DFT results

HSE06 gives a tin-on-sulfur substitution (Sn_S) (site 7 of 7) in Ag4CdGe2S7 (Cc) (substituted fraction x = 1/14) a calculated largest energy gap near the Fermi level of 1.315 eV and a calculated highest occupied to lowest unoccupied eigenvalue gap of 1.315 eV.